Calculated properties

dissociation of gas-phase CrCl<sub>4</sub>⁺ into CrCl<sub>3</sub>⁺ and Cl by ωB97M-V//ωB97X-D3(BJ) (remark: not checked against measurements; unsure, as CCSD(T) disagrees) → ΔE<sub>diss</sub>(0 K) 2.12 eV
gas-phase dissociation SnMe2(NMe2)⁺ → SnMe(NMe2) + CH3⁺ by ωB97M-V//ωB97X-D3(BJ) (remark: not checked against measurements) → ΔE<sub>diss</sub>(0 K) 4.96 eV
the gas-phase dissociation BCl2(OH2)⁻ (in loosely held pieces) → BCl(OH2)⁻ + Cl by ωB97M-V//ωB97X-D3(BJ) (remark: not checked against measurements) → ΔE<sub>diss</sub>(0 K) 4.97 eV
gas-phase dissociation HfCp2Br⁻ → HfCp2 + Br⁻ by ωB97M-V//ωB97X-D3(BJ) (remark: not checked against measurements; a ground state's spin is unsure) → ΔE<sub>diss</sub>(0 K) 2.03 eV
gas-phase dissociation PCl2(OSiMe3)⁺ → PCl(OSiMe3)⁺ + Cl by ωB97M-V//ωB97X-D3(BJ) (remark: not checked against measurements) → ΔE<sub>diss</sub>(0 K) 1.70 eV
the gas-phase dissociation CF3CH=CHCF3⁻ → CF3CHCH⁻ + CF3, parent molecule: (E)-1,1,1,4,4,4-hexafluoro-2-butene by ωB97M-V//ωB97X-D3(BJ) (remark: not checked against measurements) → ΔE<sub>diss</sub>(0 K) 3.56 eV
gas-phase dissociation i-C3F7I⁻ → i-C3F7⁻ + I, parent molecule: heptafluoro-2-iodopropane by ωB97M-V//ωB97X-D3(BJ) (remark: not checked against measurements) → ΔE<sub>diss</sub>(0 K) 1.29 eV
gas-phase dissociation n-C3F7OCH3⁻ (in loosely held pieces) → CH3OCF2CFCF3 + F⁻, parent molecule: heptafluoropropyl methyl ether by ωB97M-V//ωB97X-D3(BJ) (remark: not checked against measurements) → ΔE<sub>diss</sub>(0 K) 2.40 eV
gas-phase dissociation TiMeCl3⁺ → TiMeCl2 + Cl⁺ by ωB97M-V//ωB97X-D3(BJ) (remark: not checked against measurements) → ΔE<sub>diss</sub>(0 K) 7.05 eV
WCl<sub>5</sub>(SH)⁻(g) → WCl<sub>5</sub>(g) + SH⁻(g) by ωB97M-V//ωB97X-D3(BJ) (remark: not checked against measurements; far from the other functionals) → ΔE<sub>diss</sub>(0 K) 3.17 eV
gas-phase dissociation MoCl(NMe2)⁺ → MoCl + NMe2⁺ by ωB97M-V//ωB97X-D3(BJ) (remark: not checked against measurements; unsure, as CCSD(T) disagrees; a ground state's spin is unsure; the ion is taken intact, though it has a lower isomer) → ΔE<sub>diss</sub>(0 K) 4.84 eV
gas-phase dissociation Nb(OEt)3⁺ → Nb(OEt)2 + OEt⁺ (rearranged) by ωB97M-V//ωB97X-D3(BJ) (remark: not checked against measurements) → ΔE<sub>diss</sub>(0 K) 4.83 eV
breakup of the free negative ion SiOClBr⁻ into SiOBr and Cl⁻ fragments by ωB97M-V//ωB97X-D3(BJ) (remark: not checked against measurements) → ΔE<sub>diss</sub>(0 K) 2.54 eV
gas-phase dissociation nacnac⁻ → CH3NCCHC(CH3)NCH3⁻ + CH3, parent molecule: the neutral radical of the N,N'-dimethyl-2,4-pentanediiminato ligand by ωB97M-V//ωB97X-D3(BJ) (remark: not checked against measurements) → ΔE<sub>diss</sub>(0 K) 3.36 eV
the gas-phase dissociation GeCl2(NH3)⁺ → GeCl2 + NH3⁺ by ωB97M-V//ωB97X-D3(BJ) (remark: not checked against measurements) → ΔE<sub>diss</sub>(0 K) 2.28 eV
the gas-phase dissociation GaBr3⁻ → GaBr2 + Br⁻ by ωB97M-V//ωB97X-D3(BJ) (remark: not checked against measurements) → ΔE<sub>diss</sub>(0 K) 2.20 eV
gas-phase dissociation RhMeCl2⁻ → RhCl2⁻ + CH3 by ωB97M-V//ωB97X-D3(BJ) (remark: not checked against measurements) → ΔE<sub>diss</sub>(0 K) 1.88 eV
the gas-phase dissociation CoCl(CO)⁺ → Co(CO) + Cl⁺ by ωB97M-V//ωB97X-D3(BJ) (remark: not checked against measurements; spin-contaminated) → ΔE<sub>diss</sub>(0 K) 8.95 eV
gas-phase dissociation Zn(CH2tBu)Cl⁺ → ZnCl⁺ + CH2tBu by ωB97M-V//ωB97X-D3(BJ) (remark: not checked against measurements) → ΔE<sub>diss</sub>(0 K) 2.73 eV
dissociation of gas-phase SiFBrI<sub>2</sub>⁺ into SiFBrI⁺ and I by ωB97M-V//ωB97X-D3(BJ) (remark: not checked against measurements) → ΔE<sub>diss</sub>(0 K) 1.14 eV
gas-phase dissociation C6H5I⁻ → Ph⁻ + I, parent molecule: iodobenzene by ωB97M-V//ωB97X-D3(BJ) (remark: not checked against measurements) → ΔE<sub>diss</sub>(0 K) 2.10 eV
gas-phase dissociation SiMe3(OPh)⁺ → SiMe3⁺ + OPh by ωB97M-V//ωB97X-D3(BJ) (remark: not checked against measurements) → ΔE<sub>diss</sub>(0 K) 2.60 eV
gas-phase dissociation TiCl3(acac)⁺ → TiCl2(acac)⁺ + Cl, acac: acetylacetonato by ωB97M-V//ωB97X-D3(BJ) (remark: not checked against measurements) → ΔE<sub>diss</sub>(0 K) 0.89 eV
gas-phase dissociation AlMe2Et⁺ → AlMeEt⁺ + CH3 by ωB97M-V//ωB97X-D3(BJ) (remark: not checked against measurements) → ΔE<sub>diss</sub>(0 K) 1.23 eV
gas-phase dissociation Co(MeCp)H⁻ → Co(MeCp) + H⁻ by ωB97M-V//ωB97X-D3(BJ) (remark: not checked against measurements) → ΔE<sub>diss</sub>(0 K) 3.29 eV
dissociation of rearranged MoS<sub>3</sub>⁺ into MoS<sub>2</sub> and S⁺ in the gas phase by ωB97M-V//ωB97X-D3(BJ) (remark: not checked against measurements; unsure, as CCSD(T) disagrees; the double hybrid and the other functionals disagree; spin-contaminated) → ΔE<sub>diss</sub>(0 K) 6.07 eV
gas-phase dissociation BEtCl⁺ → BCl⁺ + C2H5 by ωB97M-V//ωB97X-D3(BJ) (remark: not checked against measurements) → ΔE<sub>diss</sub>(0 K) 6.04 eV
the gas-phase dissociation HfOF2⁺ → HfOF + F⁺ by ωB97M-V//ωB97X-D3(BJ) (remark: not checked against measurements) → ΔE<sub>diss</sub>(0 K) 13.63 eV
dissociation of gas-phase AlOF<sub>2</sub>⁺ into AlOF⁺ and F by ωB97M-V//ωB97X-D3(BJ) (remark: not checked against measurements) → ΔE<sub>diss</sub>(0 K) 3.13 eV
the gas-phase dissociation Ga(iPr)3⁻ → Ga(iPr)2 + iPr⁻ by ωB97M-V//ωB97X-D3(BJ) (remark: not checked against measurements) → ΔE<sub>diss</sub>(0 K) 3.17 eV
the gas-phase dissociation InMe2(NHtBu)⁺ → InMe2 + NHtBu⁺ (rearranged) by ωB97M-V//ωB97X-D3(BJ) (remark: not checked against measurements) → ΔE<sub>diss</sub>(0 K) 0.71 eV
the gas-phase dissociation As(CF3)3⁻ → As(CF3)2⁻ + CF3 by ωB97M-V//ωB97X-D3(BJ) (remark: not checked against measurements) → ΔE<sub>diss</sub>(0 K) 0.94 eV